TaCrN (P31m) was studied in GGA-PBEsol (remark: without LO-TO splitting), where its highest Γ-point phonon frequency equals 672 1/cm.